Computed values

With scalar-relativistic CCSD(T), we obtain for a neutral Au atom interacting with a neutral Hg atom in vacuum (energy: CM frame, scattering: classical, potential: repulsive part, state: lowest found) (remark: not checked against measurements) a diffusion cross section at 100 eV of 6.16 Å². With scalar-relativistic r²SCAN, we obtain for an isolated pair of neutral Cl and Pd atoms (lowest electronic state found, classical scattering by the repulsive part of the potential, by centre-of-mass energy) (remark: not checked against measurements) a diffusion cross section at 100 eV of 3.73 Å², a diffusion cross section at 300 eV of 2.35 Å², a diffusion cross section at 1000 eV of 1.27 Å² and a diffusion cross section at 3000 eV of 0.617 Å². With scalar-relativistic LDA, we obtain for an isolated pair of neutral Y and Au atoms (lowest electronic state found, classical scattering by the repulsive part of the potential, by centre-of-mass energy) (remark: not checked against measurements) a diffusion cross section at 100 eV of 5.10 Å², a diffusion cross section at 300 eV of 3.37 Å², a diffusion cross section at 1000 eV of 1.97 Å² and a diffusion cross section at 3000 eV of 1.09 Å². Calculations on a neutral B atom interacting with a neutral Cu atom in vacuum (energy: CM frame, scattering: classical, potential: repulsive part, state: lowest found) with scalar-relativistic MP2 (remark: not checked against measurements) yield a diffusion cross section at 100 eV of 1.80 Å², a diffusion cross section at 300 eV of 1.02 Å², a diffusion cross section at 1000 eV of 0.457 Å² and a diffusion cross section at 3000 eV of 0.184 Å². Calculations on a neutral C atom interacting with a neutral Cl atom in vacuum (energy: CM frame, scattering: classical, potential: repulsive part, state: lowest found) with scalar-relativistic Hartree-Fock (remark: not checked against measurements) yield a diffusion cross section at 100 eV of 2.04 Å², a diffusion cross section at 300 eV of 1.07 Å², a diffusion cross section at 1000 eV of 0.425 Å² and a diffusion cross section at 3000 eV of 0.161 Å². Calculations on a neutral Be atom interacting with a neutral F atom in vacuum (energy: CM frame, scattering: classical, potential: repulsive part, state: lowest found) with scalar-relativistic ωB97M-V (remark: not checked against measurements) yield a diffusion cross section at 100 eV of 1.15 Å², a diffusion cross section at 300 eV of 0.528 Å², a diffusion cross section at 1000 eV of 0.177 Å² and a diffusion cross section at 3000 eV of 0.0559 Å². Calculations on an isolated pair of neutral Ga and Sn atoms (lowest electronic state found, classical scattering by the repulsive part of the potential, by centre-of-mass energy) with scalar-relativistic LDA (remark: not checked against measurements) yield a diffusion cross section at 100 eV of 4.42 Å², a diffusion cross section at 300 eV of 2.87 Å², a diffusion cross section at 1000 eV of 1.59 Å² and a diffusion cross section at 3000 eV of 0.837 Å². Calculations on a neutral Be atom interacting with a neutral Re atom in vacuum (energy: CM frame, scattering: classical, potential: repulsive part, state: lowest found) with scalar-relativistic MP2 (remark: not checked against measurements) yield a diffusion cross section at 100 eV of 2.35 Å², a diffusion cross section at 300 eV of 1.33 Å², a diffusion cross section at 1000 eV of 0.624 Å² and a diffusion cross section at 3000 eV of 0.276 Å². Calculations on a neutral Mn atom interacting with a neutral Xe atom in vacuum (energy: CM frame, scattering: classical, potential: repulsive part, state: lowest found) with scalar-relativistic Hartree-Fock (remark: not checked against measurements) yield a diffusion cross section at 100 eV of 4.88 Å², a diffusion cross section at 300 eV of 2.93 Å², a diffusion cross section at 1000 eV of 1.52 Å² and a diffusion cross section at 3000 eV of 0.793 Å². With scalar-relativistic r²SCAN, we obtain for a neutral In atom interacting with a neutral Os atom in vacuum (energy: CM frame, scattering: classical, potential: repulsive part, state: lowest found) (remark: not checked against measurements) a diffusion cross section at 100 eV of 5.51 Å², a diffusion cross section at 300 eV of 3.59 Å², a diffusion cross section at 1000 eV of 2.08 Å² and a diffusion cross section at 3000 eV of 1.18 Å². Calculations on a neutral Ni atom interacting with a neutral As atom in vacuum (energy: CM frame, scattering: classical, potential: repulsive part, state: lowest found) with scalar-relativistic LDA (remark: not checked against measurements) yield a diffusion cross section at 100 eV of 3.51 Å², a diffusion cross section at 300 eV of 2.28 Å², a diffusion cross section at 1000 eV of 1.24 Å² and a diffusion cross section at 3000 eV of 0.630 Å². Calculations on the Na + Na system (two neutral atoms in free space) (energy: CM frame, scattering: classical, potential: repulsive part, state: lowest found) with scalar-relativistic PBE0 (remark: not checked against measurements) yield a diffusion cross section at 100 eV of 2.30 Å², a diffusion cross section at 300 eV of 1.16 Å², a diffusion cross section at 1000 eV of 0.467 Å² and a diffusion cross section at 3000 eV of 0.186 Å². With scalar-relativistic r²SCAN, we obtain for a neutral Be atom interacting with a neutral W atom in vacuum (energy: CM frame, scattering: classical, potential: repulsive part, state: lowest found) (remark: not checked against measurements) a diffusion cross section at 100 eV of 2.35 Å², a diffusion cross section at 300 eV of 1.33 Å², a diffusion cross section at 1000 eV of 0.621 Å² and a diffusion cross section at 3000 eV of 0.274 Å². Calculations on a neutral S atom interacting with a neutral Zr atom in vacuum (energy: CM frame, scattering: classical, potential: repulsive part, state: lowest found) with scalar-relativistic r²SCAN (remark: not checked against measurements) yield a diffusion cross section at 100 eV of 3.95 Å², a diffusion cross section at 300 eV of 2.38 Å², a diffusion cross section at 1000 eV of 1.16 Å² and a diffusion cross section at 3000 eV of 0.555 Å². With scalar-relativistic Hartree-Fock, we obtain for a neutral Li atom interacting with a neutral Bi atom in vacuum (energy: CM frame, scattering: classical, potential: repulsive part, state: lowest found) (remark: not checked against measurements) a diffusion cross section at 100 eV of 2.54 Å², a diffusion cross section at 300 eV of 1.35 Å², a diffusion cross section at 1000 eV of 0.586 Å² and a diffusion cross section at 3000 eV of 0.245 Å². With scalar-relativistic PBE0, we obtain for an isolated pair of neutral P and Re atoms (lowest electronic state found, classical scattering by the repulsive part of the potential, by centre-of-mass energy) (remark: not checked against measurements) a diffusion cross section at 100 eV of 3.97 Å², a diffusion cross section at 300 eV of 2.47 Å², a diffusion cross section at 1000 eV of 1.30 Å² and a diffusion cross section at 3000 eV of 0.667 Å². Calculations on a neutral Sb atom interacting with a neutral Ir atom in vacuum (energy: CM frame, scattering: classical, potential: repulsive part, state: lowest found) with scalar-relativistic MP2 (remark: not checked against measurements) yield a diffusion cross section at 100 eV of 5.65 Å² and a diffusion cross section at 300 eV of 3.77 Å². With scalar-relativistic r²SCAN, we obtain for an isolated pair of neutral Cl and Pt atoms (lowest electronic state found, classical scattering by the repulsive part of the potential, by centre-of-mass energy) (remark: not checked against measurements) a diffusion cross section at 100 eV of 4.05 Å², a diffusion cross section at 300 eV of 2.60 Å², a diffusion cross section at 1000 eV of 1.43 Å² and a diffusion cross section at 3000 eV of 0.737 Å². With scalar-relativistic PBE0, we obtain for a neutral Ar atom interacting with a neutral Zn atom in vacuum (energy: CM frame, scattering: classical, potential: repulsive part, state: lowest found) (remark: not checked against measurements) a diffusion cross section at 100 eV of 3.37 Å², a diffusion cross section at 300 eV of 1.93 Å², a diffusion cross section at 1000 eV of 1.01 Å² and a diffusion cross section at 3000 eV of 0.488 Å². With scalar-relativistic MP2, we obtain for a neutral Sr atom interacting with a neutral Rh atom in vacuum (energy: CM frame, scattering: classical, potential: repulsive part, state: lowest found) (remark: not checked against measurements; less sure, as one determinant describes the pair poorly; far from CCSD(T), as second order isn't enough) a diffusion cross section at 100 eV of 4.51 Å², a diffusion cross section at 300 eV of 3.01 Å², a diffusion cross section at 1000 eV of 1.73 Å² and a diffusion cross section at 3000 eV of 0.901 Å². Calculations on a neutral Ge atom interacting with a neutral I atom in vacuum (energy: CM frame, scattering: classical, potential: repulsive part, state: lowest found) with scalar-relativistic Hartree-Fock (remark: not checked against measurements) yield a diffusion cross section at 100 eV of 4.95 Å², a diffusion cross section at 300 eV of 3.06 Å², a diffusion cross section at 1000 eV of 1.70 Å² and a diffusion cross section at 3000 eV of 0.887 Å². Calculations on a neutral Br atom interacting with a neutral Cs atom in vacuum (energy: CM frame, scattering: classical, potential: repulsive part, state: lowest found) with scalar-relativistic ωB97M-V (remark: not checked against measurements) yield a diffusion cross section at 100 eV of 5.74 Å², a diffusion cross section at 300 eV of 3.45 Å², a diffusion cross section at 1000 eV of 1.84 Å² and a diffusion cross section at 3000 eV of 0.959 Å². Calculations on a neutral Y atom interacting with a neutral Tl atom in vacuum (energy: CM frame, scattering: classical, potential: repulsive part, state: lowest found) with scalar-relativistic LDA (remark: not checked against measurements) yield a diffusion cross section at 100 eV of 5.57 Å², a diffusion cross section at 300 eV of 3.54 Å², a diffusion cross section at 1000 eV of 2.03 Å² and a diffusion cross section at 3000 eV of 1.12 Å². With scalar-relativistic MP2, we obtain for an isolated pair of neutral Zr and Cs atoms (lowest electronic state found, classical scattering by the repulsive part of the potential, by centre-of-mass energy) (remark: not checked against measurements; less sure, as one determinant describes the pair poorly) a diffusion cross section at 100 eV of 5.94 Å², a diffusion cross section at 300 eV of 3.65 Å², a diffusion cross section at 1000 eV of 1.94 Å² and a diffusion cross section at 3000 eV of 1.04 Å². Calculations on a neutral H atom interacting with a neutral Cs atom in vacuum (energy: CM frame, scattering: classical, potential: repulsive part, state: lowest found) with scalar-relativistic MP2 (remark: not checked against measurements) yield a diffusion cross section at 100 eV of 1.40 Å² and a diffusion cross section at 300 eV of 0.620 Å². Calculations on a neutral Co atom interacting with a neutral Nb atom in vacuum (energy: CM frame, scattering: classical, potential: repulsive part, state: lowest found) with scalar-relativistic MP2 (remark: not checked against measurements; less sure, as one determinant describes the pair poorly; far from CCSD(T), as second order isn't enough) yield a diffusion cross section at 100 eV of 3.53 Å², a diffusion cross section at 300 eV of 2.33 Å², a diffusion cross section at 1000 eV of 1.36 Å² and a diffusion cross section at 3000 eV of 0.719 Å². Calculations on the Cd + Cd system (two neutral atoms in free space) (energy: CM frame, scattering: classical, potential: repulsive part, state: lowest found) with scalar-relativistic CCSD(T) (remark: not checked against measurements) yield a diffusion cross section at 100 eV of 5.47 Å². With scalar-relativistic r²SCAN, we obtain for an isolated pair of neutral Al and Y atoms (lowest electronic state found, classical scattering by the repulsive part of the potential, by centre-of-mass energy) (remark: not checked against measurements) a diffusion cross section at 100 eV of 3.89 Å², a diffusion cross section at 300 eV of 2.16 Å², a diffusion cross section at 1000 eV of 1.03 Å² and a diffusion cross section at 3000 eV of 0.481 Å². Calculations on an isolated pair of neutral O and Mo atoms (lowest electronic state found, classical scattering by the repulsive part of the potential, by centre-of-mass energy) with scalar-relativistic ωB97M-V (remark: not checked against measurements) yield a diffusion cross section at 100 eV of 2.48 Å², a diffusion cross section at 300 eV of 1.57 Å², a diffusion cross section at 1000 eV of 0.797 Å² and a diffusion cross section at 3000 eV of 0.359 Å². Calculations on an isolated pair of neutral I and Ba atoms (lowest electronic state found, classical scattering by the repulsive part of the potential, by centre-of-mass energy) with scalar-relativistic MP2 (remark: not checked against measurements) yield a diffusion cross section at 100 eV of 6.84 Å² and a diffusion cross section at 300 eV of 4.13 Å². Calculations on an isolated pair of neutral Mg and Ge atoms (lowest electronic state found, classical scattering by the repulsive part of the potential, by centre-of-mass energy) with scalar-relativistic Hartree-Fock (remark: not checked against measurements) yield a diffusion cross section at 100 eV of 3.05 Å², a diffusion cross section at 300 eV of 1.77 Å², a diffusion cross section at 1000 eV of 0.866 Å² and a diffusion cross section at 3000 eV of 0.395 Å². With scalar-relativistic LDA, we obtain for an isolated pair of neutral Co and Lu atoms (lowest electronic state found, classical scattering by the repulsive part of the potential, by centre-of-mass energy) (remark: not checked against measurements) a diffusion cross section at 100 eV of 3.76 Å², a diffusion cross section at 300 eV of 2.53 Å², a diffusion cross section at 1000 eV of 1.50 Å² and a diffusion cross section at 3000 eV of 0.842 Å².